First-principles data

| Crystal | Space group | Case | Theory | Remark | Result |
|---|---|---|---|---|---|
| clinoenstatite (magnesium metasilicate) | - | - | PBE | - | directional harmonic mean hole mass ⟨1/mh*⟩⁻¹ 6.910 m_e |
| ordered MoTe0.5S1.5 | Cm, no. 8 | - | PBE+D3(BJ) | - | directional harmonic mean hole mass ⟨1/mh*⟩⁻¹ 0.942 m_e |
| YZnGaO4 | R3m, no. 160 | - | BLYP | - | directional harmonic mean hole mass ⟨1/mh*⟩⁻¹ 1.711 m_e |
| TiSi2O6 | C2, no. 5 | -1% biaxial strain in the (100) plane | r2SCAN | - | directional harmonic mean hole mass ⟨1/mh*⟩⁻¹ 2.774 m_e |
| cubic zirconium dioxide | Fm-3m, no. 225 | - | RPBE | - | directional harmonic mean hole mass ⟨1/mh*⟩⁻¹ 0.703 m_e |
| ordered Si0.5Ge0.5 | R-3m, no. 166 | +1% uniaxial strain along [0001] | revPBE | - | directional harmonic mean hole mass ⟨1/mh*⟩⁻¹ 0.154 m_e |
| Na3AsSe4 | P-421c, no. 114 | +0.75% biaxial strain in the (001) plane | PBEsol | - | directional harmonic mean hole mass ⟨1/mh*⟩⁻¹ 0.724 m_e; strain-induced change in total energy 0.137 meV atom⁻¹; mean biaxial stress (tension positive) 0.293 GPa |
| TiWO5 | Pmn21, no. 31 | - | PBE | - | directional harmonic mean hole mass ⟨1/mh*⟩⁻¹ 2.403 m_e |
| K2FCl | P4/mmm, no. 123 | - | LDA | - | directional harmonic mean hole mass ⟨1/mh*⟩⁻¹ 1.925 m_e |
| InGaO3 | Cm, no. 8 | +1% uniaxial strain along [001] | LDA | - | directional harmonic mean hole mass ⟨1/mh*⟩⁻¹ 1.843 m_e; strain-induced change in total energy 0.588 meV atom⁻¹; uniaxial normal stress (compression negative) 1.571 GPa |
| CdZnSn4O10 | Amm2 | - | PBEsol | doubtful | directional harmonic mean hole mass ⟨1/mh*⟩⁻¹ 1.233 m_e |
| CsCdF2I | Pmmm | - | PBE | - | directional harmonic mean hole mass ⟨1/mh*⟩⁻¹ 0.728 m_e |